compound & system & functional & remark & distance between the molybdenum solute and its closest ruthenium neighbor [Å] & distance between the molybdenum solute and its closest aluminum neighbor [Å] & Bader charge of the Mo solute [e] & Hirshfeld spin moment of the Mo solute [Bohr magnetons] & site volume of the Mo solute from Voronoi tessellation [Å³] \\
\hline
Mo replacing Ru at the coincidence interface of RuAl(110) with O-terminated α-quartz SiO$_{2}$(0001) & most stable solute position, Γ = 1/1.26 atoms/nm², 10:6 interface supercell, twisted by 0°, SiO$_{2}$ lattice strained 1.1% and -1% & r²SCAN & an idealized interface, with no sites tried inside the SiO2; the partner has distorted; may not be fully relaxed; the host has moments that may be an artifact; the interface was relaxed in a higher electronic state & 2.40 & 2.94 & 0.86 & 0.03 & 14.6 \\